{"formula": "Au2Nb4N3", "sg": "R-3m, No. 166", "xc": "revTPSS", "average volume per atom [A^3/atom]": 12.9}
{"formula": "strontium metasilicate (SrSiO3)", "sg": "C2/c, No. 15", "measured": "SrSiO3 (hexagonal SrSiO3): density 3.65 g/cm³ (single crystal)", "xc": "DFT-r2SCAN", "ρ [g/cc]": 3.94, "cohesive energy [eV atom⁻¹]": 6.19}
{"formula": "Sr5In2Al3Sn", "sg": "P-6m2, No. 187", "xc": "DFT-r2SCAN", "E_form [eV atom⁻¹]": -0.50}
{"formula": "antiperovskite Ni3InN", "case": "neutral N vacancy (V(N)), under nitrogen-rich conditions", "xc": "DFT-r2SCAN", "formation enthalpy [eV]": 0.54}
{"formula": "CsHf3Sn2Bi3", "sg": "P6/mmm", "xc": "r2SCAN+rVV10", "modulus of rigidity [GPa]": 20, "E-modulus [GPa]": 51}
{"formula": "ScTa3C3", "sg": "I4132", "xc": "DFT-PBEsol", "total magnetic moment per atom [Bohr magnetons per atom]": 0.00}
{"formula": "Na3Li12ScV15O45(BO3)", "sg": "P1, No. 1", "xc": "DFT-PBEsol", "modulus of rigidity [GPa]": 18, "E-modulus [GPa]": 46}
{"formula": "Nb4CN2", "sg": "I4/mmm, No. 139", "xc": "DFT-PBEsol", "ρ [g/cc]": 8.19, "energy relative to competing phases [meV atom⁻¹]": 53, "density of states at the Fermi energy [per eV per atom]": 0.46}
{"formula": "Pt9As8", "sg": "Fm-3m", "xc": "r2SCAN+rVV10", "E_form [eV atom⁻¹]": -0.31}
{"formula": "InSeCl", "sg": "P21/c", "xc": "r2SCAN+rVV10", "total magnetic moment per atom [Bohr magnetons per atom]": 0.00}
{"formula": "PbReO4", "sg": "Cmcm, No. 63", "xc": "DFT-r2SCAN", "B_0 [GPa]": 120}
{"formula": "CsLiS(001) surface", "sg": "P4/nmm, No. 129", "xc": "r2SCAN+rVV10", "ionization potential (IP) [eV]": 2.16}